[DFT-PBE] Cu3Al5 intermetallic (Pmm2): a-axis length = 3.793 Å, b-axis length = 5.603 Å, lattice parameter c = 5.435 Å, ρ = 4.680 g/cm³, avg. NN distance rNN = 2.638 Å, minimum first-shell distance around Cu = 2.620 Å
[DFT-r2SCAN] Pb2SeTe (Pm), -3% biaxial strain in the (010) plane: a-axis length = 7.555 Å, b-axis length = 4.587 Å, lattice parameter c = 10.74 Å, ρ = 8.308 g/cm³, avg. NN distance rNN = 3.066 Å, minimum first-shell distance around Se = 2.995 Å
[DFT-r2SCAN] hexagonal Co2Ge (P6_3/mmc), at 4.5 GPa: a-axis length = 3.935 Å, lattice parameter c = 4.904 Å, ρ = 9.622 g/cm³, avg. NN distance rNN = 2.332 Å, avg. 1NN shell distance (Co site) = 2.524 Å; vs lab value: Co2Ge (NiAs type, P63/mmc) at ambient pressure: a = 3.93, c = 5 Å (composition may deviate from nominal); Co2Ge (hexagonal, P63/mmc) at ambient pressure: density 8.91 g/cm³
[DFT-PBE] tantalum tungsten carbide (Ta3W2C5) (I4/mmm), +1.6% biaxial strain in the (001) plane: a-axis length = 3.187 Å, lattice parameter c = 22.09 Å, ρ = 14.37 g/cm³, avg. NN distance rNN = 2.199 Å, minimum first-shell distance around W = 2.206 Å, longest center-to-vertex distance in the W coordination polyhedron = 2.253 Å
[r2SCAN+rVV10] ScPbPBr2 (P-6m2): a-axis length = 4.256 Å, lattice parameter c = 11.62 Å, ρ = 4.035 g/cm³, avg. NN distance rNN = 2.828 Å
[DFT-PBE] cadmium mercury telluride (CdHg5Te6) (Pm): a-axis length = 8.130 Å, b-axis length = 4.711 Å, lattice parameter c = 11.51 Å, ρ = 7.087 g/cm³, avg. NN distance rNN = 2.874 Å, angle between the a and c axes of the conventional cell = 90.19 deg
[DFT-PBEsol] WMoN2 (P63/mmc), +1% uniaxial strain along [1-100]: a-axis length = 2.848 Å, lattice parameter c = 11.39 Å, ρ = 12.86 g/cm³, avg. NN distance rNN = 2.157 Å, minimum first-shell distance around W = 2.195 Å, longest center-to-vertex distance in the W coordination polyhedron = 2.197 Å
[PBE+D3(BJ)] In4Se3S (P3m1): a-axis length = 3.987 Å, lattice parameter c = 16.42 Å, ρ = 5.351 g/cm³, avg. NN distance rNN = 2.624 Å, minimum first-shell distance around S = 2.558 Å, longest center-to-vertex distance in the S coordination polyhedron = 2.558 Å